Simulation summary

| compound | system | theory | remark | result |
|---|---|---|---|---|
| dangling bond on an O atom bonded to three Hf, near the interface between amorphous HfO2 and 1L MoS2 | 1.4 Å into the amorphous HfO2 from interface 2, total charge 0, reaction: O-H + H′2 → O-H′ + HH′ | HISS | one path at one site in one model; not checked against measurements | reactant-state energy measured from the neutral passivated site and a gas-phase H2 molecule at infinite separation 0.42 eV; final-state energy minus the summed energies of the separate neutral passivated site and gas-phase H2 molecule 0.42 eV |
| Ga dangling bond with two As and one O back-bond near the Al2O3/cation-terminated In0.5Ga0.5As(001) interface | 0.5 Å into the In0.5Ga0.5As from interface 2, the lower cation-terminated (001) face of In0.5Ga0.5As against Al2O3, total charge 0, reaction: among the atoms of Ga-H + H′2, a step that breaks In-H and H-H and forms Ga-H, In-O and H-H | RPBE | one path at one site in one model; the reactants have a lower arrangement; not checked against measurements | reactant-state energy measured from the neutral passivated site and a gas-phase H2 molecule at infinite separation 0.78 eV |
| O dangling bond (backed by one Si) near the interface of SiO2 on Si0.75Ge0.25(110) strained to Si | 5.7 Å into the amorphous SiO2 from interface 1, total charge 0, reaction: O-H + H′2 → O-H′ + HH′ | DFT-HSE06 | one path at one site in one model; this method missed its lab check | reactant-state energy measured from the neutral passivated site and a gas-phase H2 molecule at infinite separation 0.09 eV; transition-state energy ETS referenced to the isolated neutral passivated dangling bond and H2(g) 2.89 eV; final-state energy minus the summed energies of the separate neutral passivated site and gas-phase H2 molecule 0.09 eV |
| threefold-coordinated N with a dangling bond (bonded to two Si and one Ga) near Si3N4/Al0.25Ga0.75N interfaces on polar Al0.25Ga0.75N faces | 1.5 Å into the amorphous Si3N4 from interface 1, the metal face, (0001), of Al0.25Ga0.75N against Si3N4, total charge 0, reaction: N-H + H′2 → N-H′ + HH′ | DFT-r2SCAN | one path at one site in one model; not checked against measurements | reactant-state energy measured from the neutral passivated site and a gas-phase H2 molecule at infinite separation 0.79 eV; transition-state energy ETS referenced to the isolated neutral passivated dangling bond and H2(g) 2.26 eV; final-state energy minus the summed energies of the separate neutral passivated site and gas-phase H2 molecule 0.79 eV |
| a Ga dangling bond (backed by three N) near the interface of SiO2 on the polar faces of Al0.25Ga0.75N | 0.6 Å into the Al0.25Ga0.75N from interface 1, the metal face, (0001), of Al0.25Ga0.75N against SiO2, total charge 0, reaction: among the atoms of Ga-H + H′2, a step that breaks Ga-H and H-H and forms Ga-O and H-H | HISS | one path at one site in one model; the H2 is bound to the site; not checked against measurements | reactant-state energy measured from the neutral passivated site and a gas-phase H2 molecule at infinite separation -0.38 eV |
| an N dangling bond (backed by two Si) near the interface of Si3N4 on Si(001) | 3.0 Å into the amorphous Si3N4 from interface 1, total charge 0, reaction: N-H + H′2 → N-H′ + HH′ | HISS | one path at one site in one model; not checked against measurements | reactant-state energy measured from the neutral passivated site and a gas-phase H2 molecule at infinite separation 0.32 eV; transition-state energy ETS referenced to the isolated neutral passivated dangling bond and H2(g) 2.51 eV |
| a Si dangling bond (backed by two Si and one O) near the interface of SiO2 on Si(001) (model 3) | 0.7 Å into the Si from interface 2, total charge 0, reaction: Si-H + H′2 → Si-H′ + HH′ | HISS | one path at one site in one model; the same calculation in HSE06 missed its lab check | reactant-state energy measured from the neutral passivated site and a gas-phase H2 molecule at infinite separation 0.74 eV; transition-state energy ETS referenced to the isolated neutral passivated dangling bond and H2(g) 2.39 eV |